Calculated properties

crystal & symmetry & method & remark & result \\
\hline
Ag₃Au₄ & I4/mmm & DFT (r2SCAN) & - & volume per atom 17.6 Å³/atom \\
Ni6PdAl & P4/mmm & DFT (r2SCAN) & - & R(450 nm) 62 %; R(550 nm) 66 %; R(633 nm) 67 %; R(650 nm) 68 % \\
Co₂Hf₂Si₃Ti & Cmcm & DFT (r2SCAN) & - & number of electrons in occupied 5d states per Hf atom 3.2; occupied Hf 5d band centre relative to E_F -2.68 eV; number of electrons in occupied 3d states per Ti atom 2.9; occupied Ti 3d band centre relative to E_F -1.45 eV; number of electrons in occupied 3d states per Co atom 8.0; occupied Co 3d band centre relative to E_F -2.15 eV \\
Co2Ir & C2/m & DFT (r2SCAN) & metallic, and in good metals electrons carry most of the heat & bulk modulus divided by modulus of rigidity 2.14; longitudinal wave speed c_L 5.20 km s⁻¹; speed of sound (transverse waves) 2.79 km s⁻¹; Debye velocity 3.11 km s⁻¹; characteristic Debye temperature Θ 401 K; glass limit of κ_lat 1.1 W/(m K) \\
Ag₂Ga₈Zn & C2/m & DFT (r2SCAN) & - & number of electrons in occupied 4d states per Ag atom 9.7; occupied Ag 4d band centre relative to E_F -5.47 eV; number of electrons in occupied 3d states per Zn atom 9.9; occupied Zn 3d band centre relative to E_F -7.93 eV; number of electrons in occupied 4s states per Ga atom 1.2; occupied Ga 4s band centre relative to E_F -5.94 eV \\
Sr4PtAu3 & Pmm2 & DFT (r2SCAN) & - & Sr 4d PDOS at E_F (states/eV/Sr atom) 0.51; Pt 5d PDOS at E_F (states/eV/Pt atom) 0.12; Au 5d PDOS at E_F (states/eV/Au atom) 0.038 \\
Ag₂Ca₂In & Immm & DFT (r2SCAN) & - & electric field gradient V_zz at Ca 0.75 ×10²¹ V/m²; EFG asymmetry parameter η at the Ca site 0.24; Ca NQCC (absolute value) 0.738 MHz; highest nuclear quadrupole resonance frequency of calcium 0.157 MHz; electric field gradient V_zz at Ag 12.3 ×10²¹ V/m²; EFG asymmetry parameter η at the Ag site 0.15 \\
VF5 & Pnma & r2SCAN+rVV10 & - & effective hole mass parallel to b 14 m₀; m*_h,a 47 m₀ \\
Ru₃Zr₇ & P6₃mc & DFT (r2SCAN) & - & R(450 nm) 59 %; R(550 nm) 61 %; R(633 nm) 60 %; R(650 nm) 60 % \\
Al₂Ru₃Zr & P4/mmm & DFT (r2SCAN) & - & Zr 4d PDOS at E_F (states/eV/Zr atom) 0.23; Ru 4d PDOS at E_F (states/eV/Ru atom) 0.85; Al 3p PDOS at E_F (states/eV/Al atom) 0.24 \\
AgS₄Ta₂ & P3m1 & r2SCAN+rVV10 & - & bulk modulus B 69 GPa \\
CsHO & P2₁/m & r2SCAN+rVV10 & - & effective hole mass parallel to b 1.6 m₀; m* of holes at 5° from the a-axis 2.2 m₀; hole eff. mass (5° from ab-plane normal) 6.4 m₀ \\
Pt3P2S8 & P-3m1 & r2SCAN+rVV10 & - & mean Bader basin volume V_Bader of Pt 20.3 Å3; mean Bader basin volume V_Bader of P 11.0 Å3; mean Bader basin volume V_Bader of S 26.5 Å3 \\
Hf₂Pd₄Si₄Zr & Immm & DFT (r2SCAN) & - & R(450 nm) 49 %; R(550 nm) 46 %; R(633 nm) 50 %; R(650 nm) 51 % \\
Br₂Yb & Pnnm & r2SCAN + SOC & - & spin splitting of the valence band 0.00 meV; linear spin-splitting coefficient for holes 0.00 eV Å; conduction band spin-splitting energy 0.00 meV; k-linear conduction-band spin-splitting coefficient 0.00 eV Å \\
AgAuY & P4/nmm & DFT (r2SCAN) & - & R(450 nm) 52 %; R(550 nm) 50 %; R(633 nm) 49 %; R(650 nm) 49 % \\
LiTl3Np2Te6 & C2/m & r2SCAN+rVV10 & - & abs(m_spin) on Np (SOC) 3.15 μ_B \\
Na2SrAl4Si4O16 & Iba2 & DFT (r2SCAN) & - & Sr NQCC (absolute value) 36.3 MHz; highest nuclear quadrupole resonance frequency of strontium 6.04 MHz \\
InLa₃Ru & P6₃/mmc & DFT (r2SCAN) & - & colour parameter L* 76; a* coordinate in CIELAB color space 6; color parameter b* 2; colour coordinate C* (CIELAB) 6 \\
ordered Hf₀.₅Ti₀.₅Zn₃ & P6̄m2 & DFT (r2SCAN) & - & spectral width of the indefinite-permittivity range 0.00 eV; absorptive part ε_2 of the interband dielectric function averaged from 800 to 2500 nm 33 \\
Al₂CeO₆Pu & C2 & r2SCAN+U & - & abs(m_spin) on Ce (SOC) 0.95 μ_B; abs(m_spin) on Pu (SOC) 4.36 μ_B; total m_s (with SOC) 5.84 μB per formula unit \\
ordered Mg₀.₅Hg₀.₅Se & P2₁/m & hybrid DFT (HSE06) & - & calculated minimum direct energy gap 1.36 eV; calculated E_g (with SOC) 1.33 eV; calculated direct band gap with SOC 1.33 eV \\
NiPd₂Te₂ & Ibam & DFT (r2SCAN) & - & number of electrons in occupied 3d states per Ni atom 8.9; occupied Ni 3d band centre relative to E_F -2.19 eV; number of electrons in occupied 4d states per Pd atom 9.3; occupied Pd 4d band centre relative to E_F -3.18 eV; number of electrons in occupied 5s states per Te atom 1.8; occupied Te 5s band centre relative to E_F -12.38 eV \\
CoMnTi₄ & P4/mmm & DFT (r2SCAN) & - & ε_2^inter(3 eV) 16; ε_2^inter(5 eV) 8.0 \\